First-principles data

## O-covered W(110) (0.50 ML, threefold sites, 2×1), surface W atom (bonded to 2 O and 10 W, and to Cl of the adsorbate; 1.1 Å below the adsorbate-free surface's top heavy atom) beside reacted SiMe3Cl (split into C3H9Si (on O) and Cl (on W)), coverage 0.88 per nm²
r²SCAN+rVV10 results
remark: other products may be lower
smallest bonded W–O distance: 2.05 Å
W-O bond length (max): 2.10 Å
shortest W–W bond length: 2.71 Å
maximum W–W bond length: 3.20 Å
W–Cl bond length to the adsorbate: 2.61 Å